Q: What does PBEsol give for δ-molybdenum mononitride (P6₃mc, No. 186) (+2.4% uniaxial strain parallel to [0001])?
A: The density of states within about 0.4 eV of the Fermi level is 0.432 states/eV per atom, the energy relative to the unstrained cell is 10.88 meV/atom and the uniaxial stress, positive in tension is 15.28 GPa.

Q: What does r2SCAN give for Si3C2Ge (P3m1)?
A: The density of states within about 0.4 eV of the Fermi level is 0.126 states/eV per atom.

Q: What does r2SCAN give for SrTiN2 (P4/nmm) (at 5 GPa) (remark: doubtful)?
A: The mean electron effective mass is 0.27 m_e.

Task: estimate the SevenNet-l3i5 (machine-learned potential) result for a 2D slab of WMoTe₄ (isotropic in-plane strain of +0.8%).
Answer: energy relative to the unstrained cell 1.432 meV/atom and mean in-plane stress, positive in tension 0.767 N/m